Computed values

Task: estimate the r2SCAN meta-GGA result for EuLu2O4 (Pnma, No. 62).
Answer: electron effective mass along [010] 0.42 m_0, conduction-band effective mass along c 0.86 m_0 and effective electron mass in the a direction 2.3 m_0

Q: What does r2SCAN meta-GGA give for CaAg4ZnIn2 (R-3m, No. 166)?
A: The ρλ along the worst axis is 15.6 ×10⁻¹⁶ Ω m².